Computed values

1. MgWRu2 (space group P4/mmm): r2SCAN density of states within about 0.2 eV of the Fermi energy 0.343 states/eV per atom, average Fermi velocity 4.314 10⁵ m/s, direction-averaged ωp 3.886 eV, bare in-plane plasma frequency ωp,ab 4.492 eV, intraband plasma frequency ωp (E ∥ c) 2.229 eV, direction-averaged ρλ 19.07 10⁻¹⁶ Ω m²
2. CaMnP₂V (space group I-4m2): PBEsol density of states within about 0.2 eV of the Fermi energy 0.736 states/eV per atom, spin polarization P close to the Fermi level 2.12 %, GH 45.14 GPa, aggregate Young's modulus Y (VRH) 113.2 GPa, elastic stiffness c11 155.7 GPa, elastic stiffness c12 99.20 GPa
3. V2Mo (space group I4/mmm): PBEsol density of states within about 0.2 eV of the Fermi energy 1.149 states/eV per atom, average Fermi velocity 4.148 10⁵ m/s, direction-averaged ωp 7.243 eV, bare in-plane plasma frequency ωp,ab 7.450 eV, intraband plasma frequency ωp (E ∥ c) 6.809 eV, direction-averaged ρλ 4.987 10⁻¹⁶ Ω m²
4. YGaH6 (space group R-3m), +1% biaxial strain in the (0001) plane: rVV10 density of states within about 0.2 eV of the Fermi energy 0.081 states/eV per atom, E_strain 0.736 meV/atom, average in-plane normal stress (+ tensile, − compressive) 1.607 GPa
5. WRu2Ni (space group I4/mmm): LDA density of states within about 0.2 eV of the Fermi energy 1.020 states/eV per atom, average Fermi velocity 4.094 10⁵ m/s
6. Ta2Al (space group I4/mmm): r²SCAN+SOC density of states within about 0.2 eV of the Fermi energy 0.890 states/eV per atom, average Fermi velocity 3.108 10⁵ m/s
7. CuIn (space group Pmma): r²SCAN+rVV10 density of states within about 0.2 eV of the Fermi energy 0.240 states/eV per atom, average Fermi velocity 10.15 10⁵ m/s
8. Ge₃Ni₄Ti (space group Im-3m): optB86b-vdW density of states within about 0.2 eV of the Fermi energy 0.733 states/eV per atom
9. GeMoPt (space group P2₁/m): PBEsol density of states within about 0.2 eV of the Fermi energy 0.601 states/eV per atom, GH 55.09 GPa, aggregate Young's modulus Y (VRH) 151.8 GPa, ν (Hill average) 0.378, vL (polycrystal) 4.604 km s⁻¹, vt (polycrystal) 2.040 km s⁻¹
10. CCoN₂ (space group P6₃/mmc), biaxially strained by -2% in the (0001) plane: optB86b-vdW density of states within about 0.2 eV of the Fermi energy 0.359 states/eV per atom, E_strain 5.732 meV/atom, average in-plane normal stress (+ tensile, − compressive) -4.990 GPa
11. Au₃NbW₂ (space group P4/mmm): vdW-DF3-opt2 density of states within about 0.2 eV of the Fermi energy 0.826 states/eV per atom
12. C₃Ti₂W₂ (space group I4/mmm): HSE06 density of states within about 0.2 eV of the Fermi energy 0.381 states/eV per atom
13. TiZrWN3 (space group P-6): AM05 density of states within about 0.2 eV of the Fermi energy 0.530 states/eV per atom
14. GeVZr (space group P4/nmm): optB86b-vdW density of states within about 0.2 eV of the Fermi energy 0.469 states/eV per atom
15. Ag₄Cu₄Ge (space group I4/mmm): optB88-vdW (remark: doubtful) density of states within about 0.2 eV of the Fermi energy 0.252 states/eV per atom
16. Al₆CuTa (space group P4/mmm): vdW-DF-C09 density of states within about 0.2 eV of the Fermi energy 0.516 states/eV per atom
17. Au₂Y₃ (space group Cmmm), with the lattice vectors of Y₃Cu₂: PBEsol density of states within about 0.2 eV of the Fermi energy 0.975 states/eV per atom, direction-averaged ωp 2.961 eV, direction-averaged ρλ 17.27 10⁻¹⁶ Ω m²
18. AuLaScSi₂ (space group I-4m2): LDA density of states within about 0.2 eV of the Fermi energy 0.541 states/eV per atom
19. BiNbTi₂ (space group P4/mmm): HSE06 density of states within about 0.2 eV of the Fermi energy 0.607 states/eV per atom, average Fermi velocity 4.098 10⁵ m/s, GH 68.44 GPa, aggregate Young's modulus Y (VRH) 175.3 GPa, elastic stiffness c11 219.8 GPa, elastic stiffness c12 94.96 GPa
20. In₂NTi₆ (space group Fm-3m): LDA density of states within about 0.2 eV of the Fermi energy 1.483 states/eV per atom
21. HfAlC2 (space group P4/mmm): LDA density of states within about 0.2 eV of the Fermi energy 0.583 states/eV per atom, average Fermi velocity 4.494 10⁵ m/s
22. W3B2 (space group P4/mbm): r²SCAN+SOC density of states within about 0.2 eV of the Fermi energy 0.388 states/eV per atom
23. Al₂AsGa₂Sb₃ (space group P3m1), biaxially strained by +2% in the (11-20) plane: LDA density of states within about 0.2 eV of the Fermi energy 0.029 states/eV per atom, E_strain 7.871 meV/atom, average in-plane normal stress (+ tensile, − compressive) 2.330 GPa
24. InScZn₂ (space group P4/mmm): optB86b-vdW density of states within about 0.2 eV of the Fermi energy 0.630 states/eV per atom, average Fermi velocity 5.606 10⁵ m/s
25. FrAgF5 (space group C2/m): r2SCAN density of states within about 0.2 eV of the Fermi energy 0.074 states/eV per atom
26. Re₄ScTi (space group F-43m), with the lattice vectors of ScTiMn₄: r²SCAN+rVV10 density of states within about 0.2 eV of the Fermi energy 0.750 states/eV per atom
27. Co₂RuTa₂V (space group C2/m): HSEsol density of states within about 0.2 eV of the Fermi energy 0.655 states/eV per atom
28. VWGe2Si2 (space group P4mm): r2SCAN density of states within about 0.2 eV of the Fermi energy 0.311 states/eV per atom, direction-averaged ωp 3.460 eV, bare in-plane plasma frequency ωp,ab 3.949 eV, intraband plasma frequency ωp (E ∥ c) 2.174 eV, direction-averaged ρλ 20.09 10⁻¹⁶ Ω m², (ρλ)_ab 15.81 10⁻¹⁶ Ω m²
29. CSi₅ (space group Imm2), P = 6 GPa: PBEsol density of states within about 0.2 eV of the Fermi energy 0.098 states/eV per atom, direction-averaged ωp 2.124 eV, direction-averaged ρλ 58.50 10⁻¹⁶ Ω m²
30. Ir₅Pt (space group Cmmm), biaxially strained by +2% in the (001) plane: HSE12s density of states within about 0.2 eV of the Fermi energy 0.816 states/eV per atom, E_strain 21.36 meV/atom, average in-plane normal stress (+ tensile, − compressive) 11.65 GPa
31. CoPdNi4 (space group P3m1), +1.2% uniaxial strain along [11-20]: HISS (remark: doubtful: the cell isn't fully relaxed) density of states within about 0.2 eV of the Fermi energy 0.258 states/eV per atom, spin polarization P close to the Fermi level -12.55 %, maximum site-projected spin moment 2.403 μB, E_strain -58.59 meV/atom, uniaxial tensile stress (negative in compression) -1.984 GPa
32. NbS (space group P-6m2): LDA density of states within about 0.2 eV of the Fermi energy 0.604 states/eV per atom, average Fermi velocity 5.767 10⁵ m/s